First-principles data

Q: What does vdW-DF-cx give for Li4ZrTiO6 [C2]?
A: The atomic volume is 9.4 Å³/atom.

Task: estimate the DFT-PBEsol result for neutral antisite zinc on the arsenic sublattice (Zn_As) in AsGdOZn [P4/nmm] (32-atom supercell, referenced to the pure elements) (remark: doubtful).
Answer: energy of formation 2.13 eV

Task: estimate the MACE-MPA-0 (machine-learned potential) result for AlCuPt [P-3m1] (remark: without LO-TO splitting).
Answer: ω_max(Γ) 274 1/cm

Q: What does DFT (r2SCAN) give for phosphorus on the sulfur site (P_S) in Nb5S4 [I4/m] (substitution level 1/12)?
A: The energy of substitution is 0.16 eV.

Q: What does hybrid DFT (HSE06) give for Cl substituting for F in HfVF6 [Fm-3m] (4.17% Cl)?
A: The lattice parameter a is 8.132 angstrom, the doped-site bond distance d_avg, averaged over the 2 nearest neighbours is 2.422 angstrom and the volume change per atom is -1.004 %.

Task: estimate the hybrid DFT (HSE06) result for AlBaCu2(010) surface [Pmmn] (6.9 Å thick).
Answer: work function φ 3.36 eV

Task: estimate the v2-sregTM result for ordered Cd0.125Zn0.875O [Pmm2].
Answer: calculated widest DOS gap near the Fermi level EF 0.464 eV and calculated energy separation between the highest filled and lowest empty states 0.464 eV

Task: estimate the r2SCAN+D3(BJ) result for F2HfO6P2 [P-3m1].
Answer: atomic volume 13.2 Å³/atom

Task: estimate the WC result for neutral antisite zinc on the calcium sublattice (Zn_Ca) (12-fold site) in Ag5Ca2Zn2 [P4/mmm] (cell size N_atoms = 36).
Answer: near-Fermi-level density of states (DOS, window half-width ≈ 0.4 eV) 0.370 states/eV per atom

Q: What does hybrid DFT (HSE06) give for selenium on the tungsten site (Se_W) in Ba3O9W2 [R-3c] (substitution level 1/4)?
A: The calculated widest DOS gap near the Fermi level EF is 4.845 eV and the calculated energy separation between the highest filled and lowest empty states is 4.845 eV.

Task: estimate the DFT (LDA) result for palladium on the tantalum site (Pd_Ta) (6-fold site) in AlC3Ta4 MAX phase (doped with 3.12% palladium).
Answer: near-Fermi-level density of states (DOS, window half-width ≈ 0.4 eV) 0.307 states/eV per atom

Task: estimate the MACE-MPA-0 (machine-learned potential) result for CuNi2Ti(110) surface [P4/mmm] (6.4 Å thick).
Answer: E_surf 1.64 J m⁻²

Task: estimate the DFT (r2SCAN) result for HfO8SiSn2 [Immm].
Answer: atomic volume 11.1 Å³/atom

Task: estimate the DFT (r2SCAN) result for Ga substituting for Si in Ti2RhSi2 [P4/mbm] (1 in 12).
Answer: near-Fermi-level density of states (DOS, window half-width ≈ 0.4 eV) 0.514 states/eV per atom

Task: estimate the DFT-PBEsol result for tin on the antimony site (Sn_Sb) in Bi2SbZr4 [I-42d] (substitution level 1/4).
Answer: near-Fermi-level density of states (DOS, window half-width ≈ 0.4 eV) 0.738 states/eV per atom

Q: What does hybrid DFT (HSE06) give for iridium on the cobalt site (Ir_Co) in C4CoLiO4 [P-43m] (substitution level 1/4)?
A: The lattice parameter a is 5.622 angstrom, the doped-site bond distance d_avg, averaged over the 4 nearest neighbours is 1.886 angstrom and the volume change per atom is 2.477 %.

Q: What does DFT-PBEsol give for lead on the silver site (Pb_Ag) in AgCo2Ni [I4/mmm] (substitution level 1/9)?
A: The near-Fermi-level density of states (DOS, window half-width ≈ 0.4 eV) is 1.270 states/eV per atom, the spin polarization near EF is -72.17 % and the largest local magnetic moment (spin contribution) is 1.756 μ_B.

Q: What does DFT-PBEsol give for Ti2CSb [R-3m]?
A: The atomic volume is 14.8 Å³/atom.

Q: What does DFT (r2SCAN) give for O5RbSr2Ta(010) surface [Immm] (6.2 Å thick)?
A: The E_surf is 0.95 J m⁻².

Task: estimate the SCAN result for a neutral missing tellurium atom (V_Te) in a sheet of indium(II) telluride (cell size N_atoms = 36).
Answer: electron affinity (EA) 4.67 eV

Q: What does DFT (LDA) give for CN6Ta5W2 [P3m1]?
A: The near-Fermi-level density of states (DOS, window half-width ≈ 0.4 eV) is 0.310 states/eV per atom.

Q: What does optPBE-vdW give for the (100) surface of In2SeS [P2/m] (18.5 Å film) (remark: doubtful: it includes the strain energy of another functional's geometry)?
A: The E_surf is 0.69 J m⁻².

Task: estimate the DFT-PBEsol result for CoTi2Zn(110) surface [P4/mmm] (8.5 Å thick).
Answer: net magnetization 0.14 μ_B/atom

Q: What does r2SCAN+D3(BJ) give for a neutral missing selenium atom (V_Se) (site 8 of 9) in Hf4SSe9Ta [P1] (cell size N_atoms = 30)?
A: The mean outward displacement of first-shell atoms from the defect site is 0.413 angstrom and the max. displacement of host atoms is 0.512 angstrom.